First-principles data

When rhombohedral BaTiO3 (R3m) is calculated with PBE (remark: doubtful: it includes the strain energy of another functional's geometry), the energy relative to the P4mm structure is -1.70 meV/atom.